GFN1-xTB (tight binding) run on monoclinic Bi₅Sb₃Se₁₂ (Pm), applied [100]–[010] shear of +5.4% finished: energy relative to the unstrained cell = 8.434 meV/atom, shear stress = 2.058 GPa
GFN1-xTB (tight binding) run on monoclinic ordered W₀.₈₇₅Mo₀.₁₂₅ (C2/m), (001) biaxial strain, ε = +1.5% finished: energy relative to the unstrained cell = 10.59 meV/atom, mean in-plane stress, positive in tension = 6.241 GPa
GFN1-xTB (tight binding) run on InGa5As5Sb (P3m1), +1.2% biaxial strain in the (0001) plane finished: energy relative to the unstrained cell = 2.642 meV/atom, mean in-plane stress, positive in tension = 1.374 GPa
PET-MAD-S 1.6 (machine-learned potential) run on SnPt₂S₂Te₃Se, 2D form, uniaxially strained by +2.4% along a shortest lattice vector finished: energy relative to the unstrained cell = 4.651 meV/atom, uniaxial stress, positive in tension = 1.470 N/m
RPBE run on cubic Ca₃CTe (Pm3̄m), uniaxial strain ∥ [001]: -2.25%, transverse dimensions constant finished: energy relative to the unstrained cell = 4.066 meV/atom, uniaxial stress, positive in tension = -2.175 GPa
PBE run on orthorhombic TiSi₂O₆ (C222), (001) biaxial strain, ε = -1% finished: energy relative to the unstrained cell = 1.222 meV/atom, mean in-plane stress, positive in tension = -1.087 GPa
PET-OMAD-S (machine-learned potential) run on SrPbSiGeO6 (Pmmm), +1.5% biaxial strain in the (001) plane finished: energy relative to the unstrained cell = 6.370 meV/atom, mean in-plane stress, positive in tension = 6.245 GPa
SevenNet-0 (machine-learned potential) run on Fe2NiNO (I4mm), -2.4% biaxial strain in the (100) plane finished: energy relative to the unstrained cell = 22.14 meV/atom, mean in-plane stress, positive in tension = -15.24 GPa
PET-OMAD-S (machine-learned potential) run on InGaSTe (Pmn21), -3% uniaxial strain along [100] finished: energy relative to the unstrained cell = 3.728 meV/atom, uniaxial stress, positive in tension = -1.637 GPa
LDA run on wurtzite InAs (P63mc), +1.5% shear strain between [1-100] and [11-20] finished: energy relative to the unstrained cell = 0.455 meV/atom, shear stress = 0.384 GPa
revPBE run on 4H-SiC (P63mc), -1.6% biaxial strain in the (0001) plane finished: energy relative to the unstrained cell = 10.83 meV/atom, mean in-plane stress, positive in tension = -9.705 GPa
CHGNet 0.3.0+D3(BJ) (machine-learned potential) run on MoTe2, sheet, -0.8% uniaxial strain in its plane, at right angles to a shortest lattice vector finished: energy relative to the unstrained cell = 0.401 meV/atom, uniaxial stress, positive in tension = -0.461 N/m
PET-OMat-S (machine-learned potential) run on Hf3SnO8 (Amm2), -1.5% uniaxial strain along [001] finished: energy relative to the unstrained cell = 1.860 meV/atom, uniaxial stress, positive in tension = -3.579 GPa
SevenNet-l3i5 (machine-learned potential) run on Mg2AuCu3 (R-3m), +1.5% biaxial strain in the (0001) plane finished: energy relative to the unstrained cell = 2.823 meV/atom, mean in-plane stress, positive in tension = 1.895 GPa
MACE-MPA-0 (machine-learned potential) run on monoclinic ordered Ga₀.₇₅Al₀.₂₅As₀.₇₅Sb₀.₂₅ (Cm), applied [010]–[100] shear of +1.8% finished: energy relative to the unstrained cell = 0.534 meV/atom, shear stress = 0.382 GPa
PET-OMat-S (machine-learned potential) run on monoclinic ordered TiSi₀.₅Ge₀.₅ (P2/m), -3.6% strain applied along the [100] axis finished: energy relative to the unstrained cell = 8.736 meV/atom, uniaxial stress, positive in tension = -5.400 GPa